Simulation summary

At the PBEsol level, the close-packed B-type step (triangular microfacet) on the (111) surface of nickel [Fm-3m] (no reconstruction, monolayer-high, from the (331) vicinal surface with 5.0 Å wide terraces) shows a decrease in step formation energy per step period upon structural relaxation of 50 meV, an excess broken bonds over the flat terrace per repeat unit of the step edge (bond length ≤ 2.94 Å) of 2, a unit cell length along the step edge of 2.45 angstrom and a height of the surface step of 2.00 angstrom.